First-principles data

Task: estimate the PET-OMat-S (machine-learned potential) result for Co1 Cs1 S2 (Immm) (-1.5% (100) biaxial strain) (remark: doubtful: it relaxed to a cell whose proportions differ from the given one's by over 8%).
Answer: V/N 28.1 Å³/atom

Q: What does r²SCAN give for Cd7Sn2 (P-31m)?
A: The density of states within about 0.2 eV of the Fermi energy is 0.320 states/eV per atom.

Q: What does PET-OMat-S (machine-learned potential) give for Co1 Cr1 O6 Y2 (R$\bar{3}$)?
A: The V/N is 10.9 Å³/atom.

Q: What does HSE06+D3 give for CH$_4$N$_2$O (P2$_1$/c)?
A: The calculated smallest direct gap is 6.357 eV.

Task: estimate the CAM-B3LYP result for H1 K1 P1 (P1) (uniaxial strain ∥ [100]: +3%).
Answer: calculated energy gap 5.58 eV

Q: What does LDA give for Rh1 Ti3 W2 (P4/mmm)?
A: The density of states within about 0.4 eV of the Fermi energy is 0.985 states/eV per atom.

Task: estimate the MACE-MPA-0 (machine-learned potential) result for As2 Ba2 Cd2 O1 (I4/mmm).
Answer: lowest zone-centre optic mode frequency (negative when imaginary) 17.93 1/cm

Task: estimate the PBEsol result for Cr1 N4 Nb1 Zr2 (I$\bar{4}$m2).
Answer: density of states within about 0.2 eV of the Fermi energy 0.417 states/eV per atom, spin polarisation near the Fermi level 19.78 % and max. atomic spin moment m$_s$ 2.679 μB